Calculated properties

HSE06 predicts that Li₄GaBr₅ (space group #87) (remark: without LO-TO splitting) has a maximum zone-center phonon frequency (no LO-TO splitting) of 278 1/cm.

PET-MAD-S 1.6 (machine-learned potential) gives TiNbZn₂ (space group #123) (+2% [100] uniaxial strain, lateral dimensions fixed) (remark: without LO-TO splitting) a maximum zone-center phonon frequency (no LO-TO splitting) of 283 1/cm.

r2SCAN predicts that In₃Al₂As₅ (space group #160) (pressure: 1 GPa) (remark: without LO-TO splitting) has a maximum zone-center phonon frequency (no LO-TO splitting) of 373 1/cm.

PBEsol predicts that Zr₂Ag₃Ge (space group #25) (at the lattice parameters of Zr₂Zn₃Ge) (remark: without LO-TO splitting) has a maximum zone-center phonon frequency (no LO-TO splitting) of 317 1/cm.

HSE06 predicts that VMo (space group #129) (remark: without LO-TO splitting) has a maximum zone-center phonon frequency (no LO-TO splitting) of 337 1/cm.

r2SCAN gives In₂AlAs₃ (space group #20) (remark: without LO-TO splitting) a maximum zone-center phonon frequency (no LO-TO splitting) of 349 1/cm.

BEEF-vdW predicts that In₂Al₂NAs₃ (space group #115) (remark: without LO-TO splitting) has a maximum zone-center phonon frequency (no LO-TO splitting) of 400 1/cm.

HSE06 gives PbRuTeO₆ (space group #149) ((0001) biaxial strain, ε = -1%) (remark: without LO-TO splitting) a maximum zone-center phonon frequency (no LO-TO splitting) of 684 1/cm.

PBEsol gives In₄Ga₂N₅As (space group #156) (remark: without LO-TO splitting) a maximum zone-center phonon frequency (no LO-TO splitting) of 609 1/cm.

r2SCAN predicts that Si6GeCSn4 (space group C2) (remark: without LO-TO splitting) has a maximum zone-center phonon frequency (no LO-TO splitting) of 566 1/cm.

PET-OMAD-S (machine-learned potential) gives MnCo (space group #51) (remark: without LO-TO splitting) a maximum zone-center phonon frequency (no LO-TO splitting) of 304 1/cm.

MACE-MPA-0 (machine-learned potential) predicts that Ti₂V₃Cu (space group #166) (remark: without LO-TO splitting) has a maximum zone-center phonon frequency (no LO-TO splitting) of 249 1/cm.

HSE06+D3 predicts that InAlTe₃ (space group #11) (+2.4% [010]/[001] shear strain) (remark: without LO-TO splitting) has a maximum zone-center phonon frequency (no LO-TO splitting) of 401 1/cm.

r2SCAN gives AgIn2 (space group Fm-3m) (on the lattice of CuIn2) (remark: without LO-TO splitting) a maximum zone-center phonon frequency (no LO-TO splitting) of 178 1/cm.

PBEsol predicts that CdBe4Te5 (space group I-4m2) (remark: without LO-TO splitting) has a maximum zone-center phonon frequency (no LO-TO splitting) of 516 1/cm.

HSE06+D3(BJ) predicts that PdNO2F6 (space group Cmmm) (at 1.5 GPa) (remark: without LO-TO splitting) has a maximum zone-center phonon frequency (no LO-TO splitting) of 2519 1/cm.